First-principles data

cuprous cyanide (CuCN) (P6mm), constrained to the AuCN lattice | HSE06+BSE | median of the optical transition energies: 4.197 eV